The (110) face of monoclinic Y₈RuCu₂ in C2/m, #12 (slab thickness = 9.6 Å) was studied in r²SCAN, where its surface energy equals 1.1 J/m².
The (100) face of monoclinic In₅GaAs₂Sb₄ in C2, #5 (slab thickness = 6.7 Å) was studied in GGA-PBEsol, where its surface energy equals 0.5 J/m².
The (112̄0) face of hexagonal ordered K₂Mg₀.₅Cd₀.₅Sn in P6̄m2, #187 (slab thickness = 10.4 Å) was studied in r2SCAN+rVV10 (remark: doubtful: it includes the strain energy of another functional's geometry), where its surface energy equals 0.4 J/m².
Within r²SCAN, the (112̄0) face of trigonal RbLiPbCl₆ in P312, #149 (slab thickness = 13.2 Å) is found to have a surface energy of 0.2 J/m².
The (100) face of tetragonal CuGaAl in P4/nmm, #129 (slab thickness = 4.1 Å) was studied in BEEF-vdW (remark: doubtful: it includes the strain energy of another functional's geometry), where its surface energy equals 1.0 J/m².
Within AM05, the (101) face of tetragonal Ti₃Mo₂Zn in P4/mmm, #123 (slab thickness = 9.0 Å) (remark: doubtful: it includes the strain energy of another functional's geometry) is found to have a surface energy of 2.6 J/m².
Within PET-OMAD-S+D3(BJ) (machine-learned potential), the (101̄1) face of rhombohedral Na₄BaAs₂ in R3̄m, #166 (slab thickness = 12.8 Å) is found to have a surface energy of 0.7 J/m².
Within SevenNet-0 (machine-learned potential), the (001) face of monoclinic AuBiO₂ in P2₁/m, #11 (slab thickness = 11.8 Å) is found to have a surface energy of 0.2 J/m².